optB86b-vdW run on a bilayer of ZrSSe (Se-Zr-S from the bottom) on GaSe sliding from AbbA BcA to AbbA CaB stacking, sites lettered from the bottom, anions in capitals, strained to a common lattice (remark: not checked against measurements; sensitive to the choice of valence shells) finished: interlayer binding energy (in AbbA BcA stacking) = 20.69 meV/Å², interlayer sliding barrier from the AbbA BcA stacking = 21.53 meV per unit cell, sliding barrier per area (out of AbbA BcA stacking) = 1.776 meV/Å², barrier to interlayer sliding from the AbbA CaB stacking order = 7.90 meV per unit cell, peak interlayer shear stress (out of AbbA BcA stacking) = 363 MPa